Simulation summary

Task: estimate the r2SCAN+U result for Cr$_{2}$GeSeO$_{8}$ (Cmmm).
Answer: volume 9.6 Å³/atom

Q: What does r2SCAN meta-GGA give for Cu$_{2}$BeGeSe$_{4}$ (I$\bar{4}$2m)?
A: The cutoff MFP giving half of the total lattice thermal conductivity at 300 K by the BTE with the r2SCAN meta-GGA is 153.4 nm and the four-phonon contribution to the total scattering rate of heat-carrying phonons at 300 K (BTE, r2SCAN) is 12.8 %.

Task: estimate the HSE06, with a core hole and no reference result for Nb$_{2}$O$_{5}$ (C2).
Answer: site-averaged oxygen 1s XPS binding energy by the HSE06 core-hole method 526.90 eV

Q: What does r2SCAN meta-GGA give for Ca$_{2}$AuIn (P4/mmm)?
A: The volume is 25.9 Å³/atom.

Q: What does r2SCAN meta-GGA give for HfTi$_{2}$C (C2/m)?
A: The magnetization M is 0.00 μB/atom.

Q: What does HSEsol, of the electrons alone, at long wavelengths give for Sr$_{2}$MgP$_{2}$ (Cmc2$_{1}$)?
A: The birefringence Δn is 0.045 and the optical index n is 2.609.

Task: estimate the r2SCAN meta-GGA result for VMnGa$_{5}$ (Cmmm).
Answer: formation enthalpy -0.21 eV per atom

Task: estimate the a photodiode's simulation (drift-diffusion, with HSE06's gap and AMSET on r2SCAN's bands) result for RbCeCuSe$_{3}$ (Cmcm).
Answer: photodetector bandwidth 0.64 GHz, η × f$_{3dB}$ 0.6333 GHz and saturation photocurrent density 38.6 A/cm²

Q: What does HSE06 with spin-orbit coupling, on the junction's k-mesh give for Bi$_{2}$Sb$_{2}$Te$_{3}$Se$_{3}$ (R3m)?
A: The calculated junction material's electronic gap including spin–orbit effects is 0.05 eV.

Q: What does r2SCAN meta-GGA give for Ti2MnBe (Fm-3m)?
A: The theoretical density is 5.13 g/cm^3, the ΔE vs. competing phases is 22 meV/atom, the E$_{coh}$ is 4.23 eV per atom and the DOS at the Fermi level is 0.49 per eV per atom.

Q: What does r2SCAN meta-GGA give for ScTcGe (P$\bar{6}$2m)?
A: The volume is 16.5 Å³/atom.

Task: estimate the r2SCAN meta-GGA result for Ru$_{2}$Al$_{3}$ (P$\bar{3}$m1).
Answer: magnetization M 0.00 μB/atom

Q: What does r2SCAN meta-GGA give for a (1 2 1) slab of alpha-Co$_{2}$SiO$_{4}$?
A: The surface energy is 1.22 J/m2.

Q: What does r2SCAN meta-GGA give for Hf$_{2}$TiN (Immm)?
A: The width of the energy window where the principal components of Re ε differ in sign is 0.11 eV, the chroma C* is 8, the CIELAB L* is 78, the a* is -1, the CIELAB b* is 7 and the minimum plasma energy over polarizations is 2.93 eV.

Task: estimate the HSE06 with spin-orbit coupling result for PN$_{2}$H (P2$_{1}$2$_{1}$2$_{1}$).
Answer: ΔE$_{valley}$ (VBM, HSE06) 0.000 meV, Rashba-like share of the spin pattern at the bottom of the conduction band (HSE06 hybrid functional) 0.00 % and Rashba contribution to the spin texture at the valence band edge (HSE06) 0.00 %

Task: estimate the the bands' velocities (r2SCAN, with PBEsol's spin-orbit correction) result for TaMo$_{8}$ (I4/mmm) (spin-orbit: if heavy).
Answer: ω$_{p}$ (r2SCAN + SOC correction, if any) 5.83 eV

Q: What does DD-r2SCANH give for NdK₂As₅O₁₅ (Cc, no. 9) (remark: 4f levels left out)?
A: The minimum direct energy gap less the fundamental gap with the dielectric-dependent hybrid DD-r²SCANH is 0.00 eV.

Task: estimate the r2SCAN+rVV10 result for Pt$_{2}$In$_{3}$ (P$\bar{3}$m1).
Answer: theoretical density 12.29 g/cm^3, ΔE vs. competing phases 0 meV/atom, E$_{coh}$ 4.63 eV per atom and DOS at the Fermi level 0.21 per eV per atom

Q: What does DD-r2SCANH with spin-orbit coupling give for Zn$_{2}$GeSe$_{4}$ (I$\bar{4}$)?
A: The calculated band gap is 2.16 eV.

Task: estimate the TASK result for ZnTe (F$\bar{4}$3m).
Answer: calculated E$_{g}$,dir^TASK − E$_{g}$,fund^TASK 0.00 eV

Q: What does r2SCAN meta-GGA give for a (3 2 1) slab of Zr$_{2}$Ir (I4/mcm)?
A: The surface energy is 1.99 J/m2.

Task: estimate the HSE06 hybrid DFT result for Zn$_{5}$In$_{2}$S$_{8}$ (I$\bar{4}$m2).
Answer: calculated band gap 2.63 eV
Experimentally, Zn5In2S8 (hexagonal) has a band gap of 2.84 eV.

Q: What does DFT (PBEsol) give for a (21$\bar{3}$1) slab of NbCrSi (P$\bar{6}$2m) (no spin)?
A: The surface energy is 3.07 J/m2.

Q: What does HSE06+D3 give for CdS (P6$_{2}$22)?
A: The calculated direct band gap is 2.12 eV, the theoretical density is 5.55 g/cm^3 and the ΔE vs. competing phases is 72 meV/atom.
Experiment gives CdS (greenockite, P63mc) a band gap of 2.4 eV and a density of 4.8 g/cm³ (specific gravity of mineral).

Q: What does PBE0 give for CsCl-type SrS?
A: The static relative permittivity is 24.7.
In experiments on SrS (Fm-3m), the static permittivity is 9.4.

Q: What does PBEsol, from the optical spectrum give for La$_{3}$Hg$_{13}$ (Amm2) (wavelength: 350, thickness: 10)?
A: The Drude plasma energy ħω_p is 3.31 eV.

Q: What does HSE06 hybrid DFT give for Mg$_{2}$SbN$_{3}$ (C2/m)?
A: The calculated direct band gap is 3.71 eV, the theoretical density is 5.54 g/cm^3 and the ΔE vs. competing phases is 46 meV/atom.

Task: estimate the r2SCAN meta-GGA result for a (1 0 2) slab of MgZn$_{3}$Te$_{4}$ (I$\bar{4}$2m).
Answer: ionization potential 5.58 eV

Q: What does r2SCAN meta-GGA give for a (0001) slab of Mn$_{5}$Ga$_{3}$ (P6$_{3}$/mcm)?
A: The electron work function is 4.02 eV.

Task: estimate the DFT (PBEsol) result for Pm3Er (P63/mmc).
Answer: elastic shear modulus 18 GPa and modulus of elasticity 47 GPa

Task: estimate the DFT (PBEsol) result for Zr$_{6}$PtSb$_{2}$ (P$\bar{6}$2m).
Answer: intrinsic resistivity at 300 K 44.0 μΩ cm

Q: What does AMSET without the carriers' screening of phonons (r2SCAN's bands fitted to HSE06's, with spin-orbit coupling) give for AgZnGaTe$_{3}$ (Cm)?
A: The AMSET-predicted Seebeck coefficient α at 600 K for 10¹⁹ cm⁻³ electron doping is -215 uV/K, the polar optical phonon scattering rate of electrons in the pure crystal at 600 K is 37.3 per ps and the polar optical phonon (POP) fraction of intrinsic electron scattering at 600 K is 87 %.